First-principles data

[r2SCAN+rVV10] TiS2 in R-3m: average Bader charge of Ti = 1.86 e, average Bader charge of S = -0.93 e
[r2SCAN] AgRhAsO₆ in P3̄1c: average Bader charge of Ag = 1.17 e, average Bader charge of Rh = 1.79 e, average Bader charge of As = 2.81 e, average Bader charge of O = -0.96 e
[r2SCAN] Y5Al3 in I4/mcm: average Bader charge of Y = 1.32 e, average Bader charge of Al = -2.19 e
[r2SCAN] La-In compound La₄In₅ in P6₃/mcm: average Bader charge of La = 1.14 e, average Bader charge of In = -0.91 e
[r2SCAN] La-Y-Zn-In compound LaYZnIn in F4̄3m: average Bader charge of La = 1.17 e, average Bader charge of Y = 1.47 e, average Bader charge of Zn = -1.03 e, average Bader charge of In = -1.60 e
[r2SCAN+rVV10] lithium thallium chloride LiTl₂Cl₃ in Pnma: average Bader charge of Li = 0.90 e, average Bader charge of Tl = 0.74 e, average Bader charge of Cl = -0.79 e
[r2SCAN] barium rhodium arsenide BaRh₃As₂ in C2/m: average Bader charge of Ba = 1.29 e, average Bader charge of Rh = -0.25 e, average Bader charge of As = -0.27 e
[r2SCAN] Ti-Rh-Cu compound TiRh₂Cu in Pmmn: average Bader charge of Ti = 1.54 e, average Bader charge of Rh = -0.78 e, average Bader charge of Cu = 0.02 e
[r2SCAN+rVV10] AgSeBr₄ in C2/c: average Bader charge of Ag = 0.57 e, average Bader charge of Se = 0.62 e, average Bader charge of Br = -0.30 e
[r2SCAN] lutetium magnesium manganese sulfide Lu₃Mg₂MnS₈ in R3̄m: average Bader charge of Lu = 2.00 e, average Bader charge of Mg = 1.69 e, average Bader charge of Mn = 1.38 e, average Bader charge of S = -1.34 e
[r2SCAN] Ru-Hf-Al compound Ru₂HfAl in P4/mmm: average Bader charge of Ru = -1.70 e, average Bader charge of Hf = 1.59 e, average Bader charge of Al = 1.80 e
[r2SCAN] La-Ni-Sn compound La₃Ni₄Sn₄ in Immm: average Bader charge of La = 1.53 e, average Bader charge of Ni = -0.60 e, average Bader charge of Sn = -0.54 e
[r2SCAN] Mg-Rh-Au compound Mg₃RhAu₂ in P4/mmm: average Bader charge of Mg = 1.61 e, average Bader charge of Rh = -1.77 e, average Bader charge of Au = -1.53 e
[r2SCAN] Sr-Ca-Pt-Sn compound Sr₂CaPt₄Sn₃ in P4̄m2: average Bader charge of Sr = 1.44 e, average Bader charge of Ca = 1.32 e, average Bader charge of Pt = -1.33 e, average Bader charge of Sn = 0.37 e
[r2SCAN+rVV10] Ag₃SbSe₄ in I4̄2m: average Bader charge of Ag = 0.33 e, average Bader charge of Sb = 1.16 e, average Bader charge of Se = -0.54 e
[r2SCAN+rVV10] C₃₈H₂₀N₄O₂ in P1̄: average Bader charge of C = 0.15 e, average Bader charge of H = 0.07 e, average Bader charge of O = -1.15 e, average Bader charge of N = -1.25 e
[r2SCAN] Hf-Cu-Zn compound Hf₆Cu₇Zn₁₆ in Fm3̄m: average Bader charge of Hf = 1.29 e, average Bader charge of Cu = -0.52 e, average Bader charge of Zn = -0.26 e
[r2SCAN] MnPd9Pt2 in P4/mmm: average Bader charge of Mn = 0.97 e, average Bader charge of Pd = -0.06 e, average Bader charge of Pt = -0.23 e
[r2SCAN+rVV10] Li2CeSnCl8 in P-1: average Bader charge of Li = 0.90 e, average Bader charge of Ce = 2.20 e, average Bader charge of Sn = 1.41 e, average Bader charge of Cl = -0.68 e
[r2SCAN] SrRu2Sn3 in Cmcm: average Bader charge of Sr = 1.35 e, average Bader charge of Ru = -0.77 e, average Bader charge of Sn = 0.06 e
[r2SCAN+rVV10] potassium niobium arsenide K₇NbAs₄ in Pmn2₁: average Bader charge of K = 0.74 e, average Bader charge of Nb = 1.32 e, average Bader charge of As = -1.62 e
[r2SCAN] Hf-Ir-Al compound HfIrAl in Cmcm: average Bader charge of Hf = 1.76 e, average Bader charge of Ir = -3.34 e, average Bader charge of Al = 1.58 e
[r2SCAN+rVV10] C₈H₁₆N₂O₈S₂ in P2₁/c: average Bader charge of C = 0.28 e, average Bader charge of H = 0.22 e, average Bader charge of O = -1.40 e, average Bader charge of N = -1.35 e, average Bader charge of S = 4.04 e
[r2SCAN] Sc4Zr5 in I4/mmm: average Bader charge of Sc = 0.97 e, average Bader charge of Zr = -0.77 e
[r2SCAN] HgGeTeO₆ in P312: average Bader charge of Hg = 1.27 e, average Bader charge of Ge = 2.54 e, average Bader charge of Te = 3.41 e, average Bader charge of O = -1.20 e
[r2SCAN] Pu-Fe-Al compound PuFeAl in C2/m: average Bader charge of Pu = 0.78 e, average Bader charge of Fe = -1.21 e, average Bader charge of Al = 0.43 e
[r2SCAN] CeAg2TeO6 in R-3: average Bader charge of Ag = 0.69 e, average Bader charge of Ce = 2.42 e, average Bader charge of Te = 3.44 e, average Bader charge of O = -1.21 e
[r2SCAN] Fe-Co compound Fe₄Co₃ in I4/mmm: average Bader charge of Fe = 0.20 e, average Bader charge of Co = -0.26 e
[r2SCAN] Ba-Ag-In compound Ba₃Ag₂In₄ in C2/m: average Bader charge of Ba = 1.21 e, average Bader charge of Ag = -0.71 e, average Bader charge of In = -0.55 e
[r2SCAN] La-Ni-Ru compound La₈Ni₂Ru in C2/m: average Bader charge of La = 0.58 e, average Bader charge of Ni = -1.42 e, average Bader charge of Ru = -1.81 e
[r2SCAN] BaZnGe in P63/mmc: average Bader charge of Ba = 1.26 e, average Bader charge of Zn = -0.11 e, average Bader charge of Ge = -1.16 e
[r2SCAN] TlHPO3 in P21/c: average Bader charge of Tl = 0.83 e, average Bader charge of H = 0.67 e, average Bader charge of P = 3.02 e, average Bader charge of O = -1.51 e